Formula	Symmetry	Case	Functional	Remark	Surface energy γ [J m-2]
(110)-oriented tetragonal NbRh4Al5 surface	P4/mmm	film 8.3 angstroms in thickness	PET-MAD-S 1.6 (machine-learned potential)	-	2.02
MnGa3	P42/mnm	(100) surface, 9.2 Å film	MACE-MPA-0 (machine-learned potential)	-	1.25
(010)-oriented monoclinic InAl3As3Sb surface	Cm	film 10.4 angstroms in thickness	HISS	doubtful: it includes the strain energy of another functional's geometry	0.73
PtGe2	Fm-3m	(311) surface, 9.0 Å film	r²SCAN	-	0.91
(110)-oriented cubic MgTiZn2 surface	Fm-3m	film 11.1 angstroms in thickness	HSE	doubtful: it includes the strain energy of another functional's geometry	1.21
(010)-oriented monoclinic Sr6GeN2 surface	C2/m	film 10.5 angstroms in thickness	GGA-PBEsol	-	0.44
(11-20)-oriented trigonal Mg2CdHgTe4 surface	P3m1	film 11.4 angstroms in thickness	SOGGA	doubtful: it includes the strain energy of another functional's geometry	0.26
(010)-oriented orthorhombic Ir5Pt surface	Cmmm	film 11.6 angstroms in thickness	rev-vdW-DF2	doubtful: it includes the strain energy of another functional's geometry	3.62
(010)-oriented monoclinic VMo2 surface	P21/m	film 10.9 angstroms in thickness	GGA-PBEsol	-	3.13
(100)-oriented orthorhombic Mo2CoB2 surface	Immm	film 7.9 angstroms in thickness	r²SCAN	doubtful: the cells may differ in a second way, such as a distortion that only some of them made, so their differences needn't come from the stated change	3.92
(101)-oriented tetragonal Si4C surface	I41/amd	film 10.4 angstroms in thickness	HSE12s	doubtful: it includes the strain energy of another functional's geometry	1.30
(11-20)-oriented hexagonal trinickel carbide surface	P6322	film 11.3 angstroms in thickness	HISS	doubtful: it includes the strain energy of another functional's geometry	2.36
(110)-oriented cubic ZrAuZn2 surface	F-43m	film 11.4 angstroms in thickness	r²SCAN	-	1.26
(010)-oriented monoclinic CuVO3 surface	Cm	film 6.3 angstroms in thickness	SevenNet-l3i5 (machine-learned potential)	-	0.61
(100)-oriented tetragonal BaBiS2F surface	P4/nmm	film 10.3 angstroms in thickness	GGA-PBEsol	-	0.54
(010)-oriented orthorhombic MgZr3Pt2PdAl2 surface	Amm2	film 12.4 angstroms in thickness	BEEF-vdW	-	2.00
(101)-oriented tetragonal Sr2Cu6As5 surface	I4/mmm	film 4.1 angstroms in thickness	GGA-PBEsol	-	0.82
(110)-oriented orthorhombic Rb2KOCl surface	Cmcm	film 3.9 angstroms in thickness	r²SCAN	-	0.28
(001)-oriented orthorhombic Mg3SSe2 surface	Immm	film 11.4 angstroms in thickness	HISS	doubtful: it includes the strain energy of another functional's geometry	0.73
(10-10)-oriented trigonal Zr3RuRh2 surface	P-3m1	film 11.9 angstroms in thickness	r²SCAN+rVV10+SOC	doubtful: it includes the strain energy of another functional's geometry	2.07
(100)-oriented tetragonal MnPtCu2 surface	I4/mmm	film 5.5 angstroms in thickness	GGA-PBEsol	-	2.08
(100)-oriented tetragonal SrMgAgSn2 surface	I-4m2	film 11.5 angstroms in thickness	GGA-PBEsol	-	0.84
(101)-oriented tetragonal La2Pd2O5 surface	P42/m	film 8.5 angstroms in thickness	r²SCAN	-	1.43
K2TiBr4I2	C2/m	(001) surface, 18.7 Å film	HSE12	doubtful: it includes the strain energy of another functional's geometry	0.05
(0001)-oriented hexagonal VAu3 surface	P63/mmc	film 9.2 angstroms in thickness	MS1	not the ground state; doubtful: it includes the strain energy of another functional's geometry	1.08
(010)-oriented monoclinic InAl4PAs4 surface	Cm	film 8.1 angstroms in thickness	PET-OMAD-S+D3(BJ) (machine-learned potential)	-	1.01
La2ZnSi	P21/m	(010) surface, 10.3 Å film	MACE-MPA-0 (machine-learned potential)	-	0.85
(001)-oriented cubic Ca3Ni4In4 surface	I-43m	film 11.5 angstroms in thickness	GGA-PBEsol	-	1.23
(110)-oriented tetragonal Y2ZrAs3 surface	I4/mmm	film 11.3 angstroms in thickness	HSEsol	doubtful: it includes the strain energy of another functional's geometry	0.73
V3CrMn	Cmcm	(001) surface, 4.0 Å film	LDA	doubtful: it includes the strain energy of another functional's geometry	3.42
(11-20)-oriented rhombohedral Y5CN4 surface	R-3m	film 6.9 angstroms in thickness	r²SCAN	-	2.09
(11-20)-oriented trigonal Ta2V2CN3 surface	P3m1	film 6.2 angstroms in thickness	r²SCAN	-	1.47